First-principles data

Calculations on ZrNb2Al (space group Cmcm, no. 63) with DFT (r2SCAN) yield a worst-axis resistivity scaling figure of merit ρ_0 × λ of 19.5 ×10⁻¹⁶ Ω m².

Calculations on LaRh2Si2 (space group I4/mmm, no. 139) with DFT (r2SCAN) yield a worst-axis resistivity scaling figure of merit ρ_0 × λ of 20.3 ×10⁻¹⁶ Ω m².